Computed values

AuF (P21/m), electrons by HSE06 + SOC → 600 K Seebeck coefficient when doped to 1e+18 carriers per cubic centimeter 130 μV K⁻¹, 600 K Seebeck coefficient when doped to 1e+19 carriers per cubic centimeter 13 μV K⁻¹, 600 K Seebeck coefficient when doped to 1e+20 carriers per cubic centimeter -277 μV K⁻¹, 600 K Seebeck coefficient when doped to 1e+21 carriers per cubic centimeter -138 μV K⁻¹
triclinic Nb3O24Sc11 (P1), p-type carriers by r²SCAN + SOC → 600 K Seebeck coefficient when doped to 1e+18 carriers per cubic centimeter 775 μV K⁻¹, 600 K Seebeck coefficient when doped to 1e+19 carriers per cubic centimeter 577 μV K⁻¹, 600 K Seebeck coefficient when doped to 1e+20 carriers per cubic centimeter 379 μV K⁻¹, 600 K Seebeck coefficient when doped to 1e+21 carriers per cubic centimeter 186 μV K⁻¹
orthorhombic Ag3NbS2Se2 (Cmm2), conduction electrons by r²SCAN + SOC → 600 K Seebeck coefficient when doped to 1e+18 carriers per cubic centimeter -707 μV K⁻¹, 600 K Seebeck coefficient when doped to 1e+19 carriers per cubic centimeter -508 μV K⁻¹, 600 K Seebeck coefficient when doped to 1e+20 carriers per cubic centimeter -311 μV K⁻¹, 600 K Seebeck coefficient when doped to 1e+21 carriers per cubic centimeter -122 μV K⁻¹
stannite CdCu2GeSe4, conduction electrons by HSE06 + SOC → 600 K Seebeck coefficient when doped to 1e+18 carriers per cubic centimeter -296 μV K⁻¹, 600 K Seebeck coefficient when doped to 1e+19 carriers per cubic centimeter -129 μV K⁻¹, 600 K Seebeck coefficient when doped to 1e+20 carriers per cubic centimeter -67 μV K⁻¹
gray tin (Sn), conduction electrons by HSE06 + SOC → 600 K Seebeck coefficient when doped to 1e+18 carriers per cubic centimeter -142 μV K⁻¹, 600 K Seebeck coefficient when doped to 1e+19 carriers per cubic centimeter -185 μV K⁻¹, 600 K Seebeck coefficient when doped to 1e+20 carriers per cubic centimeter -126 μV K⁻¹
BaSb2Xe5F22 (Fmmm), electrons by r²SCAN + SOC → 600 K Seebeck coefficient when doped to 1e+18 carriers per cubic centimeter -624 μV K⁻¹, 600 K Seebeck coefficient when doped to 1e+19 carriers per cubic centimeter -427 μV K⁻¹, 600 K Seebeck coefficient when doped to 1e+20 carriers per cubic centimeter -233 μV K⁻¹, 600 K Seebeck coefficient when doped to 1e+21 carriers per cubic centimeter -54 μV K⁻¹
triclinic GaInSe3TeZn (P1), conduction electrons by r²SCAN + SOC → 600 K Seebeck coefficient when doped to 1e+18 carriers per cubic centimeter -365 μV K⁻¹, 600 K Seebeck coefficient when doped to 1e+19 carriers per cubic centimeter -185 μV K⁻¹, 600 K Seebeck coefficient when doped to 1e+20 carriers per cubic centimeter -86 μV K⁻¹
tetragonal HgSe4SiTl2 (I-42m), p-type carriers by r²SCAN + SOC (remark: The undoped crystal's own electrons and holes change the coefficient by 10 μV/K or more up to 10¹⁸ per cm³ at 900 K, and the second set's often at heavier doping and lower temperature too. Those values hang on the gap, and on giving electrons and holes the same relaxation time. r2SCAN usually makes a gap too narrow. HSE06 gives these bands a gap of 1.10 eV) → 600 K Seebeck coefficient when doped to 1e+18 carriers per cubic centimeter 582 μV K⁻¹, 600 K Seebeck coefficient when doped to 1e+19 carriers per cubic centimeter 385 μV K⁻¹, 600 K Seebeck coefficient when doped to 1e+20 carriers per cubic centimeter 194 μV K⁻¹, 600 K Seebeck coefficient when doped to 1e+21 carriers per cubic centimeter 71 μV K⁻¹
hexagonal AgAl2CuO4 (P-6m2), p-type carriers by r²SCAN + SOC (remark: The undoped crystal's own electrons and holes change the coefficient by 10 μV/K or more up to 10¹⁸ per cm³ at 900 K, and the second set's often at heavier doping and lower temperature too. Those values hang on the gap, and on giving electrons and holes the same relaxation time. r2SCAN usually makes a gap too narrow. HSE06 gives these bands a gap of 2.34 eV) → 600 K Seebeck coefficient when doped to 1e+18 carriers per cubic centimeter 836 μV K⁻¹, 600 K Seebeck coefficient when doped to 1e+19 carriers per cubic centimeter 638 μV K⁻¹, 600 K Seebeck coefficient when doped to 1e+20 carriers per cubic centimeter 438 μV K⁻¹, 600 K Seebeck coefficient when doped to 1e+21 carriers per cubic centimeter 234 μV K⁻¹
Mg2ZrSnO6 (R3), electrons by HSE06 + SOC → 600 K Seebeck coefficient when doped to 1e+18 carriers per cubic centimeter -539 μV K⁻¹, 600 K Seebeck coefficient when doped to 1e+19 carriers per cubic centimeter -347 μV K⁻¹, 600 K Seebeck coefficient when doped to 1e+20 carriers per cubic centimeter -195 μV K⁻¹, 600 K Seebeck coefficient when doped to 1e+21 carriers per cubic centimeter -110 μV K⁻¹
BaMg4Si3 (P4/mmm), electrons by HSE06 + SOC → 600 K Seebeck coefficient when doped to 1e+18 carriers per cubic centimeter 43 μV K⁻¹, 600 K Seebeck coefficient when doped to 1e+19 carriers per cubic centimeter 41 μV K⁻¹, 600 K Seebeck coefficient when doped to 1e+20 carriers per cubic centimeter 21 μV K⁻¹, 600 K Seebeck coefficient when doped to 1e+21 carriers per cubic centimeter -37 μV K⁻¹
cubic BaInNbO6Sr (F-43m), conduction electrons by r²SCAN + SOC → 600 K Seebeck coefficient when doped to 1e+18 carriers per cubic centimeter -827 μV K⁻¹, 600 K Seebeck coefficient when doped to 1e+19 carriers per cubic centimeter -628 μV K⁻¹, 600 K Seebeck coefficient when doped to 1e+20 carriers per cubic centimeter -430 μV K⁻¹, 600 K Seebeck coefficient when doped to 1e+21 carriers per cubic centimeter -233 μV K⁻¹
hexagonal Al6B5F3O15 (P63/m), p-type carriers by r²SCAN + SOC (remark: The holes are so heavy that they may hop rather than move in bands, which the calculation assumes) → 600 K Seebeck coefficient when doped to 1e+18 carriers per cubic centimeter 823 μV K⁻¹, 600 K Seebeck coefficient when doped to 1e+19 carriers per cubic centimeter 624 μV K⁻¹, 600 K Seebeck coefficient when doped to 1e+20 carriers per cubic centimeter 426 μV K⁻¹, 600 K Seebeck coefficient when doped to 1e+21 carriers per cubic centimeter 230 μV K⁻¹
trigonal C2PdRb2 (P-3m1), conduction electrons by r²SCAN + SOC → 600 K Seebeck coefficient when doped to 1e+18 carriers per cubic centimeter -607 μV K⁻¹, 600 K Seebeck coefficient when doped to 1e+19 carriers per cubic centimeter -410 μV K⁻¹, 600 K Seebeck coefficient when doped to 1e+20 carriers per cubic centimeter -219 μV K⁻¹, 600 K Seebeck coefficient when doped to 1e+21 carriers per cubic centimeter -71 μV K⁻¹
orthorhombic O2Rb2 (Immm), conduction electrons by HSE06 + SOC → 600 K Seebeck coefficient when doped to 1e+18 carriers per cubic centimeter -600 μV K⁻¹, 600 K Seebeck coefficient when doped to 1e+19 carriers per cubic centimeter -402 μV K⁻¹, 600 K Seebeck coefficient when doped to 1e+20 carriers per cubic centimeter -211 μV K⁻¹, 600 K Seebeck coefficient when doped to 1e+21 carriers per cubic centimeter -60 μV K⁻¹
monoclinic ordered Hf0.5Zr0.5O2 (P21), p-type carriers by r²SCAN + SOC → 600 K Seebeck coefficient when doped to 1e+18 carriers per cubic centimeter 766 μV K⁻¹, 600 K Seebeck coefficient when doped to 1e+19 carriers per cubic centimeter 568 μV K⁻¹, 600 K Seebeck coefficient when doped to 1e+20 carriers per cubic centimeter 373 μV K⁻¹, 600 K Seebeck coefficient when doped to 1e+21 carriers per cubic centimeter 197 μV K⁻¹
orthorhombic CuNaS3Ti (Pnma), conduction electrons by r²SCAN + SOC (remark: The undoped crystal's own electrons and holes change the coefficient by 10 μV/K or more up to 10¹⁸ per cm³ at 300 K, up to 10²⁰ at 600 K and up to 10²⁰ at 900 K, and the second set's often at heavier doping and lower temperature too. Those values, of which some even have their sign reversed, hang on the gap, and on giving electrons and holes the same relaxation time. r2SCAN usually makes a gap too narrow. HSE06 gives these bands a gap of 0.96 eV) → 600 K Seebeck coefficient when doped to 1e+18 carriers per cubic centimeter 41 μV K⁻¹, 600 K Seebeck coefficient when doped to 1e+19 carriers per cubic centimeter -39 μV K⁻¹, 600 K Seebeck coefficient when doped to 1e+20 carriers per cubic centimeter -257 μV K⁻¹, 600 K Seebeck coefficient when doped to 1e+21 carriers per cubic centimeter -102 μV K⁻¹
Sr2ScAlSe5 (Cmc21), electrons by HSE06 + SOC → 600 K Seebeck coefficient when doped to 1e+18 carriers per cubic centimeter -537 μV K⁻¹, 600 K Seebeck coefficient when doped to 1e+19 carriers per cubic centimeter -341 μV K⁻¹, 600 K Seebeck coefficient when doped to 1e+20 carriers per cubic centimeter -160 μV K⁻¹, 600 K Seebeck coefficient when doped to 1e+21 carriers per cubic centimeter -32 μV K⁻¹
orthorhombic Sr2Ge (Pnma), holes by r²SCAN + SOC (remark: The undoped crystal's own electrons and holes change the coefficient by 10 μV/K or more up to 10¹⁸ per cm³ at 600 K and up to 10¹⁹ at 900 K, and the second set's often at heavier doping and lower temperature too. Those values, of which some even have their sign reversed, hang on the gap, and on giving electrons and holes the same relaxation time. r2SCAN usually makes a gap too narrow. HSE06 gives these bands a gap of 0.82 eV) → 600 K Seebeck coefficient when doped to 1e+18 carriers per cubic centimeter 612 μV K⁻¹, 600 K Seebeck coefficient when doped to 1e+19 carriers per cubic centimeter 450 μV K⁻¹, 600 K Seebeck coefficient when doped to 1e+20 carriers per cubic centimeter 256 μV K⁻¹, 600 K Seebeck coefficient when doped to 1e+21 carriers per cubic centimeter 95 μV K⁻¹
cubic Ca3OSi (Pm-3m), p-type carriers by HSE06 + SOC → 600 K Seebeck coefficient when doped to 1e+18 carriers per cubic centimeter 439 μV K⁻¹, 600 K Seebeck coefficient when doped to 1e+19 carriers per cubic centimeter 287 μV K⁻¹, 600 K Seebeck coefficient when doped to 1e+20 carriers per cubic centimeter 124 μV K⁻¹
tetragonal NbO2 (I41/a), p-type carriers by HSE06 + SOC → 600 K Seebeck coefficient when doped to 1e+18 carriers per cubic centimeter 803 μV K⁻¹, 600 K Seebeck coefficient when doped to 1e+19 carriers per cubic centimeter 605 μV K⁻¹, 600 K Seebeck coefficient when doped to 1e+20 carriers per cubic centimeter 406 μV K⁻¹, 600 K Seebeck coefficient when doped to 1e+21 carriers per cubic centimeter 210 μV K⁻¹
triclinic B2ClLaO4 (P-1), conduction electrons by r²SCAN + SOC (remark: The electrons are so heavy that they may hop rather than move in bands, which the calculation assumes) → 600 K Seebeck coefficient when doped to 1e+18 carriers per cubic centimeter -921 μV K⁻¹, 600 K Seebeck coefficient when doped to 1e+19 carriers per cubic centimeter -722 μV K⁻¹, 600 K Seebeck coefficient when doped to 1e+20 carriers per cubic centimeter -524 μV K⁻¹, 600 K Seebeck coefficient when doped to 1e+21 carriers per cubic centimeter -325 μV K⁻¹
rhombohedral ordered Mg2Sn0.5Ge0.5 (R-3m), p-type carriers by HSE06 + SOC → 600 K Seebeck coefficient when doped to 1e+18 carriers per cubic centimeter -52 μV K⁻¹, 600 K Seebeck coefficient when doped to 1e+19 carriers per cubic centimeter 95 μV K⁻¹, 600 K Seebeck coefficient when doped to 1e+20 carriers per cubic centimeter 156 μV K⁻¹, 600 K Seebeck coefficient when doped to 1e+21 carriers per cubic centimeter 62 μV K⁻¹
tetragonal AgGaSnTe4 (I-4), p-type carriers by r²SCAN + SOC (remark: The undoped crystal's own electrons and holes change the coefficient by 10 μV/K or more up to 10¹⁹ per cm³ at 900 K, and the second set's often at heavier doping and lower temperature too. Those values hang on the gap, and on giving electrons and holes the same relaxation time. r2SCAN usually makes a gap too narrow. HSE06 gives these bands a gap of 0.96 eV) → 600 K Seebeck coefficient when doped to 1e+18 carriers per cubic centimeter 489 μV K⁻¹, 600 K Seebeck coefficient when doped to 1e+19 carriers per cubic centimeter 310 μV K⁻¹, 600 K Seebeck coefficient when doped to 1e+20 carriers per cubic centimeter 175 μV K⁻¹, 600 K Seebeck coefficient when doped to 1e+21 carriers per cubic centimeter 82 μV K⁻¹